Computed values

- monoclinic NiPd3Si4 (P2_1/m), Si 2p XPS peak, reference: silicon, in space group 227: r2SCAN binding energy from the Fermi level 99.62 eV, binding energy shift 0.83 eV, initial state part of the shift 1.32 eV, screening part of the shift -0.48 eV
- cubic NTi3Zn3 (Fd-3m), Ti 2p XPS peak, reference: titanium, in space group 194: r2SCAN binding energy from the Fermi level 453.90 eV, binding energy shift 0.10 eV, initial state part of the shift 0.12 eV, screening part of the shift -0.03 eV
- tetragonal CaCo2P2 (I4/mmm), P 2p XPS peak, reference: CoP, in space group 62: r2SCAN binding energy from the Fermi level 128.93 eV, binding energy shift -0.57 eV, initial state part of the shift -0.70 eV, screening part of the shift 0.12 eV
- paramontroseite O2V, O 1s XPS peak, reference: IrO2, in space group 136: r2SCAN binding energy from the Fermi level 529.08 eV, binding energy shift -0.92 eV, initial state part of the shift -1.00 eV, screening part of the shift 0.09 eV
- cubic TaW (Fd-3m), W 4f XPS peak, reference: tungsten, in space group 229: r2SCAN binding energy from the Fermi level 30.62 eV, binding energy shift -0.78 eV, initial state part of the shift -0.72 eV, screening part of the shift -0.06 eV
- hexagonal AlB2 (P6/mmm), B 1s XPS peak: HSE06 binding energy from the Fermi level 188.05 eV
- lautite (AsCuS), S 2p XPS peak, reference: 2H-TaS2, in space group 194: r2SCAN binding energy from the Fermi level 162.69 eV, binding energy shift 1.88 eV, initial state part of the shift 1.70 eV, screening part of the shift 0.18 eV
- cubic Be13Gd (Fm-3c), Be 1s XPS peak, reference: beryllium, in space group 194: r2SCAN binding energy from the Fermi level 110.76 eV, binding energy shift -1.04 eV, initial state part of the shift -0.97 eV, screening part of the shift -0.08 eV
- cubic N4SiTi3 (Pm-3m), Si 2p XPS peak, reference: silicon, in space group 227: r2SCAN binding energy from the Fermi level 101.06 eV, binding energy shift 2.27 eV, initial state part of the shift 3.08 eV, screening part of the shift -0.81 eV
- hexagonal Si3V5, V 2p XPS peak, reference: vanadium, in space group 229: r2SCAN binding energy from the Fermi level 512.31 eV, binding energy shift 0.21 eV, initial state part of the shift 0.46 eV, screening part of the shift -0.25 eV
- Ir3Sn7 (Im-3m), Ir 4f core level, reference: iridium, in space group 225: r2SCAN binding energy from the Fermi level 60.66 eV, binding energy shift -0.14 eV, initial state part of the shift -0.43 eV, screening part of the shift 0.29 eV
- cubic N4Nb3Ti (Pm-3m), Ti 2p XPS peak, reference: titanium, in space group 194: r2SCAN binding energy from the Fermi level 454.69 eV, binding energy shift 0.89 eV, initial state part of the shift 1.17 eV, screening part of the shift -0.28 eV
- SrRh2P2 (I4/mmm), Sr 3d5/2 core level: HSE06 binding energy from the Fermi level 132.50 eV
- monoclinic MnRh4Zn5 (C2/m), Mn 2p XPS peak, reference: ferromagnetic MnP, in space group 62: r2SCAN binding energy from the Fermi level 638.80 eV, binding energy shift 0.10 eV, initial state part of the shift -0.75 eV, screening part of the shift 0.85 eV
- PdAl (P213), Pd 3d5/2 core level: HSE06 binding energy from the Fermi level 334.68 eV
- Nb3Te (Pm-3n), Nb 3d core level, reference: niobium, in space group 229: r2SCAN binding energy from the Fermi level 202.97 eV, binding energy shift 0.67 eV, initial state part of the shift 0.71 eV, screening part of the shift -0.04 eV
- cubic N4Ti3V (Pm-3m), N 1s XPS peak, reference: TiN, in space group 225: r2SCAN binding energy from the Fermi level 397.10 eV, binding energy shift -0.07 eV, initial state part of the shift -0.09 eV, screening part of the shift 0.02 eV
- trigonal CMo2 (P-31m), Mo 3d5/2 XPS peak: HSE06 binding energy from the Fermi level 227.13 eV
- Sr4V3O10 (Immm), Sr 3d core level, reference: strontium, in space group 225: r2SCAN binding energy from the Fermi level 132.83 eV, binding energy shift -1.37 eV, initial state part of the shift -2.50 eV, screening part of the shift 1.13 eV
- YCuSi (P63/mmc), Si 2p core level, reference: silicon, in space group 227: r2SCAN binding energy from the Fermi level 98.02 eV, binding energy shift -0.77 eV, initial state part of the shift -0.41 eV, screening part of the shift -0.35 eV
- trigonal Al2Ge2Sr (P-3m1), Al 2p3/2 XPS peak: HSE06 (remark: The crystal has few states at the Fermi level, so the lifted electron may raise that level in the supercell, and the energy with it. In r2SCAN such crystals' lines lay up to 0.8 eV above those with the electron taken out) binding energy from the Fermi level 73.46 eV
- Li2HgPb5 (Cmcm), Pb 4f core level, reference: lead, in space group 225: r2SCAN binding energy from the Fermi level 136.73 eV, binding energy shift -0.17 eV, initial state part of the shift -0.10 eV, screening part of the shift -0.07 eV
- Ti6O (P-31c), O 1s core level: HSE06 binding energy from the Fermi level 531.41 eV
- cubic B12Sc, Sc 2p3/2 XPS peak: HSE06 binding energy from the Fermi level 398.97 eV
- monoclinic Li2N5Ta3 (C2/m), N 1s XPS peak, reference: TiN, in space group 225: r2SCAN binding energy from the Fermi level 396.77 eV, binding energy shift -0.40 eV, initial state part of the shift -0.53 eV, screening part of the shift 0.13 eV
- Ti3P-type SiTa3, Ta 4f XPS peak, reference: tantalum, in space group 229: r2SCAN binding energy from the Fermi level 22.26 eV, binding energy shift 0.66 eV, initial state part of the shift 0.56 eV, screening part of the shift 0.10 eV
- cubic TaW3 (Fm-3m), W 4f XPS peak, reference: tungsten, in space group 229: r2SCAN binding energy from the Fermi level 30.85 eV, binding energy shift -0.55 eV, initial state part of the shift -0.53 eV, screening part of the shift -0.02 eV
- Sr2Sc2Si2O (I4/mmm), O 1s core level: HSE06 (remark: The crystal has few states at the Fermi level, so the lifted electron may raise that level in the supercell, and the energy with it. In r2SCAN such crystals' lines lay up to 0.8 eV above those with the electron taken out) binding energy from the Fermi level 530.33 eV
- antiperovskite Ba3OSn, Sn 3d XPS peak, reference: white tin, in space group 141: r2SCAN binding energy from the Fermi level 484.00 eV, binding energy shift -0.90 eV, initial state part of the shift -1.23 eV, screening part of the shift 0.32 eV
- SnNb3S6 (P6322), Sn 3d core level, reference: white tin, in space group 141: r2SCAN binding energy from the Fermi level 485.76 eV, binding energy shift 0.86 eV, initial state part of the shift 0.26 eV, screening part of the shift 0.61 eV
- cubic ordered InSb0.75As0.25 (P-43m), Sb 3d XPS peak, reference: antimony, in space group 166: r2SCAN binding energy from the Fermi level 527.35 eV, binding energy shift -0.85 eV, initial state part of the shift -1.01 eV, screening part of the shift 0.17 eV
- rhombohedral Mo6S8Tm (R-3), Mo 3d XPS peak, reference: molybdenum, in space group 229: r2SCAN binding energy from the Fermi level 227.36 eV, binding energy shift -0.54 eV, initial state part of the shift -0.53 eV, screening part of the shift -0.01 eV